DFT results

Q: What does PBEsol+D3 give for a sheet of Hg2Sb2Se5S?
A: The hole effective mass (harmonic mean over directions) is 0.232 m₀.

Experiment gives AlAs (F-43m) an ionisation energy of 6 eV.
Q: What does DFT (PBE) give for the (110) facet of zinc-blende aluminum arsenide (slab thickness = 16.2 Å)?
A: The ionization energy is 5.32 eV.

Q: What does r2SCAN meta-GGA give for a neutral missing Te atom (v_Te) (next to 1 S) in a sheet of ordered HfTe1.5S1.5 (32-atom cell, chemical potentials of the pure elements) (remark: doubtful: it includes the strain energy of another functional's geometry)?
A: The ΔEf is -0.27 eV.

Task: estimate the PET-OMAD-S (machine-learned potential) result for VW2Ta3C6 (space group P-6).
Answer: formation energy from the elements -0.04 eV atom⁻¹

Q: What does WC give for body-centered cubic potassium metal?
A: The density of states within about 0.2 eV of the Fermi energy is 0.731 states/eV per atom and the avg. Fermi velocity vF is 8.452 10⁵ m/s.

In the lab, CdO (Fm-3m) shows a mean surface energy of 0.5 J/m² (rough surface enthalpy from heat of dissolution of powder, heat of solution calorimetry).
Task: estimate the DFT (PBEsol) result for the (110) surface of CdO (space group Fm-3m) (8.3 Å film).
Answer: surface energy γ 1.36 J/m²

Task: estimate the HSE03 result for the (110) facet of orthorhombic ordered In0.5Al0.5P (space group No. 26) (slab thickness = 10.4 Å).
Answer: electron affinity (EA) 3.70 eV

Q: What does r2SCAN+rVV10 give for orthorhombic SrPd3Pt2 (space group No. 65)?
A: The density of states within about 0.4 eV of the Fermi energy is 0.702 states/eV per atom.